First-principles data

When TiFe2Ga [Fm-3m] is calculated with r2SCAN+SOC (remark: doubtful), the N(E) within ~0.2 eV of E_F is 1.140 states/eV per atom, the largest atomic spin magnetic moment is 2.521 μ_B and the maximum absolute local orbital moment is 0.084 μ_B.
When intermetallic Ba₂ZnAl [P4/mmm, no. 123] is calculated with LAK, the N(E) within ~0.2 eV of E_F is 0.744 states/eV per atom and the average band velocity magnitude at E_F is 3.647 10⁵ m/s.
We ran r²SCAN on intermetallic Zr₂AgAl₃ [R3̄m, no. 166] and found that its N(E) within ~0.2 eV of E_F is 0.768 states/eV per atom, its unscreened plasma energy averaged over polarisation directions is 2.944 eV, its basal-plane Drude plasma energy ħω_p is 3.008 eV, its Drude plasma energy ħω_p along the c axis is 2.811 eV, its product of resistivity and electron mean free path, averaged over directions is 19.30 10⁻¹⁶ Ω m² and its resistivity–mean free path product in the basal plane is 18.58 10⁻¹⁶ Ω m².
We ran vdW-DF3-opt1 on intermetallic TaVMn [Imma, no. 74] and found that its N(E) within ~0.2 eV of E_F is 1.052 states/eV per atom.